Calculated properties

Task: estimate the r2SCAN result for a Zn atom (bonded to 4 O; to 5 O without the defect; 2.44 Å from the defect) at an O vacancy holding one H (charge +1; as H on metal; the missing O was bonded to 2 In and 2 Zn; nearest metals Zn at 1.7 Å, In at 2.3 Å, Zn at 2.4 Å, In at 2.8 Å and Zn at 4.3 Å) in low-density non-crystalline InGaZnO4 (mass density 5.24 g/cm³) (remark: not checked against measurements; a learned potential made the glass; includes a lasting rearrangement of the glass; without the cell's charged background, about 0.2 eV higher per unit of positive charge; with the core hole its sign may differ).
Answer: initial-state Zn 1s binding-energy shift (relative to its element's mean in the defect-free film) 0.04 eV and initial-state Zn 1s binding-energy shift (relative to the same atom without the defect) -0.39 eV

Q: What does transition-state theory on ωB97M-V//r²SCAN+rVV10 give for tricarbonyl(1,3-cyclohexadiene)ruthenium adsorbed on a full inhibitor layer of butylphosphonic acid (bound by BuPO3H2 + OH* → PC4H10O3* + H2O; 0.7 per nm²) on SiOCH model surface of methylated a-SiO2 (2.8 Si-CH3/nm², 1.4 OH/nm²) (1.45 nm² cell, gas at 10 Pa) (remark: not checked against measurements; one patch of a glass that a learned potential made; the slab may have a lower form; with estimated vibrations)?
A: The log10 of the equilibrium fractional coverage by the intact molecule, ignoring reactions (250 °C) is -7.7.